Calculated properties

According to r²SCAN, a Zn atom (bonded to 5 O; 2.51 Å from the defect) at interstitial H (charge +1; as a hydroxyl; nearest metals Zn at 2.4 Å, Zn at 2.5 Å, Zn at 2.6 Å, Ga at 2.6 Å and In at 2.6 Å) in amorphous InGaZnO4 (cooled at 270 K/ps) (remark: not checked against measurements; a learned potential made the glass; without the cell's charged background, about 0.2 eV higher per unit of positive charge; with the core hole its sign may differ) has an initial-state ΔBE(Zn 1s) vs. the Zn mean in the defect-free film of -0.06 eV and a defect-induced initial-state shift in the Zn 1s binding energy of the same atom of 0.29 eV. At the r²SCAN+rVV10 level, a pseudomorphic Au film on Pd(110) (remark: this method missed its lab check on wetting; the program warned about an electronic state; the slab's magnetism may be an artefact) shows a formation energy per atom of monolayer 1 relative to the unstrained bulk metal (negative = wetting) of -0.48 eV, a ΔE per atom for adding monolayer 2 from unstrained bulk metal of -0.06 eV, a ΔE per atom for adding monolayer 3 from unstrained bulk metal of -0.03 eV, a change in surface free energy from the first ML at 0 K, with the metal chemical potential set to the bulk metal of -0.72 J/m^2, a first-layer binding energy per atom with respect to isolated gas-phase atoms (positive if bound) of 4.30 eV and an E_buried − E_overlayer per film atom, for the first monolayer under the top substrate layer of 0.25 eV. At the B2GP-PLYP-D3(BJ)//ωB97X-D3(BJ) level, the gas-phase dissociation Si(iBu)Cl2 → Si(iBu)Cl + Cl (remark: not checked against measurements) shows an energy required to break the bond at T = 0 K of 3.41 eV. According to r²SCAN+rVV10, the reaction Si-OH + HCl → Si-Cl + H2O of one molecule with one Si-OH bond in OH-containing amorphous SiO2 (OH/Si molar ratio 1/6, cell composition Si36O75H6) (at one 1.62 Å bond picked for a low product, with the attacked Si bonded to 4 O, and the leaving O to 1 H and 1 Si at an angle of 124° to the bond, in the product) (remark: the glass is a bond-switching model) has a Bader effective charge of the Si being attacked of 3.20 e and a Bader charge q of the Cl from the incoming molecule of -0.75 e. According to r²SCAN+rVV10//rev-vdW-DF2, SiH2(ads) on NiSi2(111) with Si termination (remark: the same calculation in rev-vdW-DF2 missed its lab check) has an E_f (vs. SiH4(g), H2(g)) of -0.38 eV. According to PBEsol on r²SCAN+rVV10 geometries, a shorted capacitor of wurtzite Al0.67Sc0.33N (0001) between Ti-ended TiN(111) electrodes (16 cation planes thick, ordered alloy with zigzag chains of the rarer cation, rock-salt TiN strained to fit the film, abrupt single-domain model) (remark: the same calculation in HSE06 missed its lab check; the electrode is strained by up to 5.6%) has an E_C − E_F at the interface that the polarisation points away from of 0.48 eV, an electron Schottky barrier height with polarization pointing toward the interface of 1.46 eV, a hole injection barrier at the electrode from which the polarization points away of 2.38 eV and a depth of the valence-band maximum below the electrode Fermi level (P toward the interface) of 1.39 eV. According to r²SCAN, an ordered substitutional alloy with As occupying 1/8 of the N sites in Al1 N1 in P6_3mc (wurtzite, charge-neutral Al8N7As supercell, space group P3m1, (10-10)[-12-10] shear, other stress components relaxed) has a true (Cauchy) shear stress when sheared by 1.4% of 1.48 GPa, a true (Cauchy) shear stress when sheared by 3.5% of 3.66 GPa, a true (Cauchy) shear stress when sheared by 7% of 7.06 GPa, a true (Cauchy) shear stress when sheared by 10.5% of 9.98 GPa, a true (Cauchy) shear stress when sheared by 14% of 12.1 GPa and a true (Cauchy) shear stress when sheared by 15.8% of 12.6 GPa. According to PBEsol, polar orthorhombic (Pca21) ZrO2 with Al on 6.25% of the cation sites, Sc on 6.25% of the cation sites and compensating vacancies on 3.12% of the O sites (stress-free, one quasi-random Zr28Al2Sc2O62 cell) (remark: not checked against measurements; a more distorted form of the stress-free polar phase is lower) has a calculated band gap (counting any defect levels) of 3.64 eV. At the scalar-relativistic r²SCAN level, the isolated neutral P–Cd diatomic system (pair potential normalized to the Coulomb repulsion of the bare nuclei, lowest electronic state obtained) (remark: not checked against measurements) shows a V(r)/[Z₁Z₂e²/(4πε₀r)] at a separation of 0.25 Å of 0.187, a V(r)/[Z₁Z₂e²/(4πε₀r)] at a separation of 0.3 Å of 0.149, a V(r)/[Z₁Z₂e²/(4πε₀r)] at a separation of 0.35 Å of 0.121, a V(r)/[Z₁Z₂e²/(4πε₀r)] at a separation of 0.4 Å of 0.0970, a V(r)/[Z₁Z₂e²/(4πε₀r)] at a separation of 0.45 Å of 0.0784 and a V(r)/[Z₁Z₂e²/(4πε₀r)] at a separation of 0.5 Å of 0.0642. At the r²SCAN molecular dynamics level, one impact of a neutral 25 eV F atom on bare Mo(110) (incident along the normal, on a line that passes 0.87 Å from Mo at the top and 0.84 Å from Mo 2.1 Å below the top, slab at 0 K, depths below the host's highest atom, negative above it) (remark: one trajectory, not a mean) shows an E_kin of the slab at 0.5 fs of 0.00 eV, an E_kin of the slab at 4.3 fs of 0.00 eV, an E_kin of the slab at 7.9 fs of 0.01 eV, an E_kin of the slab at 11.8 fs of 0.25 eV, an E_kin of the slab at 13.2 fs of 1.21 eV and an E_kin of the slab at 17 fs of 6.07 eV. According to r²SCAN+rVV10 with spin–orbit coupling, an adatom of H on the Se face on free-standing monolayer WSSe (Janus 2H) (remark: the same atoms are lower as another defect; such values missed their lab check) has a donor level (0/+1) above E_v of 0.44 eV, a donor level (0/+1) below E_c of 1.14 eV, a defect level ε(+1/0) with respect to the vacuum level of -4.99 eV, an acceptor level (-1/0) above E_v of 1.33 eV, an acceptor level (-1/0) below E_c of 0.25 eV and a defect level ε(0/-1) with respect to the vacuum level of -4.09 eV. According to r²SCAN, an In atom (bonded to 6 O; 3.03 Å from the defect) at interstitial H (charge +1; as a hydroxyl; nearest metals Zn at 2.3 Å, Ga at 2.4 Å, Zn at 2.9 Å, Zn at 3.0 Å and In at 3.0 Å) in amorphous In-Ga-Zn oxide (In:Ga:Zn = 2:1:1) (remark: not checked against measurements; a learned potential made the glass; the structure isn't a minimum in HSE06; without the cell's charged background, about 0.2 eV higher per unit of positive charge; with the core hole its sign may differ) has an initial-state ΔBE(In 1s) vs. the In mean in the defect-free film of 0.13 eV and a defect-induced initial-state shift in the In 1s binding energy of the same atom of 0.13 eV. According to HSE06, an O atom (bonded to 2 Si at 1.61 to 1.62 Å with an angle of 122°; 5.9 Å into the amorphous SiO2 from the interface) in a stack of amorphous SiO2 on amorphous InGaZnO4 (model 2) (remark: one small model of the interface) has a q_IAO(O) in the ground state of -0.93 e. At the harmonic transition-state theory on RPBE//rev-vdW-DF2 level, the reaction ScCl3* + H* → ScCl2* + HCl* on Al/Sc-terminated Al3Sc(111) (remark: no saddle, and the path may rise further) shows a log10(k_f/s⁻¹) at 200 °C, per site at unit coverages of -9.6, a log10(k_f/s⁻¹) at 300 °C, per site at unit coverages of -5.3, a log10(k_f/s⁻¹) at 400 °C, per site at unit coverages of -2.3 and a common logarithm of the rate constant of the back reaction in s⁻¹ per site, at 300 °C and unit coverages of 12.9. At the PBE0-D3(BJ) level, the gas-phase reaction SeHBr → Se + HBr shows an imaginary frequency of the transition state (absolute value) of 142 cm-1, a breaking Se-H bond length in the transition state of 2.073 Å, a breaking Se-Br bond length in the transition state of 3.007 Å and an interatomic distance between bromine and hydrogen in the transition state, for the bond that forms of 1.478 Å. At the rev-vdW-DF2 level, the surface reaction CCHCH2CHCCH2CH2CO_ads → CCHCH2CHCCHCH2CO_ads + H_ads on single-crystal Ir(111) (remark: this method missed its lab check) shows a barrier height from the adsorbed reactant to the transition state of 0.97 eV.